r²SCAN gives Ba$_{2}$CaHfH$_{2}$O$_{4}$ (space group P4/mbm) a crystal density of 6.02 g/cc and an E$_{coh}$ of 5.47 eV/atom.

r²SCAN predicts that InAlO3 (space group P63mc) has a crystal density of 5.80 g/cc, an energy above the convex hull of competing phases of 39 meV atom⁻¹ and an E$_{coh}$ of 5.44 eV/atom.

r²SCAN predicts that Ti8C3N4 (space group I4/mmm) has a crystal density of 5.08 g/cc, an energy above the convex hull of competing phases of 15 meV atom⁻¹, an E$_{coh}$ of 6.81 eV/atom and a DOS at E$_{F}$ of 0.25 per eV per atom.

r²SCAN predicts that CsAgPH (space group Pnma) has a crystal density of 4.13 g/cc, an energy above the convex hull of competing phases of 36 meV atom⁻¹ and an E$_{coh}$ of 2.63 eV/atom.

r2SCAN+D4 gives Bi$_{4}$GeTe$_{4}$ (space group P-3m1) a crystal density of 7.86 g/cc, an energy above the convex hull of competing phases of 56 meV atom⁻¹ and a DOS at E$_{F}$ of 0.02 per eV per atom.

r²SCAN predicts that NdCuSi (space group P6$_{3}$/mmc) has a crystal density of 6.43 g/cc, an energy above the convex hull of competing phases of -43 meV atom⁻¹ and a DOS at E$_{F}$ of 0.43 per eV per atom.

r²SCAN gives TiTa$_{5}$C$_{4}$ (space group C2/m) a crystal density of 13.15 g/cc, an energy above the convex hull of competing phases of 77 meV atom⁻¹, an E$_{coh}$ of 8.20 eV/atom and a DOS at E$_{F}$ of 0.30 per eV per atom.

r²SCAN predicts that CsKZnPH (space group Cmc2$_{1}$) has a crystal density of 3.39 g/cc, an energy above the convex hull of competing phases of 47 meV atom⁻¹ and an E$_{coh}$ of 2.18 eV/atom.

r²SCAN gives Tl$_{3}$InZr$_{2}$O$_{10}$ (space group P2$_{1}$/m) a crystal density of 8.11 g/cc, an energy above the convex hull of competing phases of 86 meV atom⁻¹ and an E$_{coh}$ of 5.00 eV/atom.

r2SCAN+rVV10 gives Na$_{3}$CuSc$_{2}$In$_{2}$S$_{8}$ (space group P2/m) a crystal density of 3.72 g/cc, an energy above the convex hull of competing phases of 13 meV atom⁻¹ and an E$_{coh}$ of 4.31 eV/atom.

optB86b-vdW predicts that SnGeTeSe (space group Pmc2$_{1}$) has a crystal density of 6.03 g/cc and an energy above the convex hull of competing phases of 21 meV atom⁻¹.

r²SCAN predicts that PdHf$_{7}$O$_{16}$ (space group Cc) has a crystal density of 9.97 g/cc, an energy above the convex hull of competing phases of 62 meV atom⁻¹ and an E$_{coh}$ of 7.24 eV/atom.

r²SCAN predicts that NdB$_{3}$C$_{3}$ (space group R-3c) has a crystal density of 4.14 g/cc and a DOS at E$_{F}$ of 0.157 per eV per atom.

r2SCAN+rVV10 predicts that AgHg11Cd15Te20Se6 (space group R3m) (no spin) has a crystal density of 6.40 g/cc, an E$_{coh}$ of 2.19 eV/atom and a DOS at E$_{F}$ of 0.065 per eV per atom.

r2SCAN+U gives BaSr$_{2}$Fe$_{2}$O$_{6}$ (space group I4/mmm) a crystal density of 5.40 g/cc and an energy above the convex hull of competing phases of 29 meV atom⁻¹.

r²SCAN gives K$_{2}$TaMo$_{5}$Te$_{6}$ (space group Pm) a crystal density of 6.43 g/cc, an energy above the convex hull of competing phases of -4 meV atom⁻¹, an E$_{coh}$ of 4.27 eV/atom and a DOS at E$_{F}$ of 0.28 per eV per atom.

r²SCAN predicts that Bi2TiWO8 (space group P2221) has a crystal density of 8.05 g/cc, an energy above the convex hull of competing phases of 22 meV atom⁻¹ and an E$_{coh}$ of 5.52 eV/atom.

r²SCAN predicts that Mg$_{2}$Co$_{12}$Ni$_{8}$AlB$_{6}$ (space group F-43m) has a crystal density of 7.62 g/cc, an energy above the convex hull of competing phases of 35 meV atom⁻¹, an E$_{coh}$ of 4.98 eV/atom and a DOS at E$_{F}$ of 0.74 per eV per atom.

LDA gives LaCu$_{4}$P$_{2}$ (space group P4$_{2}$/mnm) a crystal density of 7.59 g/cc and a DOS at E$_{F}$ of 0.34 per eV per atom.

r2SCAN+rVV10 gives NaMg2AlTe4 (space group I-42m) a crystal density of 3.77 g/cc, an energy above the convex hull of competing phases of 20 meV atom⁻¹ and an E$_{coh}$ of 3.22 eV/atom.

r2SCAN+rVV10 predicts that AgGa$_{15}$O$_{16}$F$_{16}$ (space group P2) has a crystal density of 5.55 g/cc, an energy above the convex hull of competing phases of 30 meV atom⁻¹ and an E$_{coh}$ of 4.59 eV/atom.

r²SCAN predicts that Li17Si12 (space group I-43m) has a crystal density of 1.74 g/cc, an E$_{coh}$ of 3.08 eV/atom and a DOS at E$_{F}$ of 0.202 per eV per atom.

r²SCAN predicts that ErGa$_{6}$ (space group P4/nbm) has a crystal density of 7.49 g/cc, an energy above the convex hull of competing phases of -5 meV atom⁻¹ and a DOS at E$_{F}$ of 0.16 per eV per atom.

r2SCAN+rVV10 predicts that NaBa4Sb3 (space group Pnma) has a crystal density of 4.85 g/cc, an energy above the convex hull of competing phases of 53 meV atom⁻¹ and an E$_{coh}$ of 3.45 eV/atom.